initially bare TiN(100) after substitution of 2.8 N per nm², each by 3 F, removal of one surface atom as TiF4(g), periodic surface cell, 0.71 nm² in area / rev-vdW-DF2//r²SCAN+rVV10 (remark: not checked against measurements; a rebuilt layer, which a real surface needn't reach; an upper bound) / lowest removal energy found among the sites, with any ligands supplied by the surface: 3.08 eV
initially bare Al(111), after adsorbing 4.8 Br per nm², removal of one surface atom as AlBr3(g), 0.83 nm² cell / RPBE//r²SCAN+rVV10 (remark: not checked against measurements; a rebuilt layer, which a real surface needn't reach; an upper bound) / lowest removal energy found among the sites, with any ligands supplied by the surface: 0.34 eV